First-principles data

Q: What does SevenNet-l3i5 (machine-learned potential) give for ordered Hf0.5Zr0.5O2 in R-3m?
A: The total energy with respect to the I41/a structure is 29.83 meV per atom.